Computed values

Task: estimate the r2SCAN result for tetragonal Ag1 Al3 La2 Zn4 (P-4m2, no. 115).
Answer: interband ε2 (0.5 eV) 70, interband ε2 (0.75 eV) 36, interband ε2 (1 eV) 25, interband ε2 (1.25 eV) 23, interband ε2 (1.5 eV) 23 and interband ε2 (2 eV) 21

Q: What does r2SCAN give for cubic In1 Li1 Pt1 Sc1 (F-43m, no. 216)?
A: The interband ε2 (0.5 eV) is 19, the interband ε2 (0.75 eV) is 5.7, the interband ε2 (1 eV) is 3.1, the interband ε2 (1.25 eV) is 2.2, the interband ε2 (1.5 eV) is 1.1 and the interband ε2 (2 eV) is 9.3.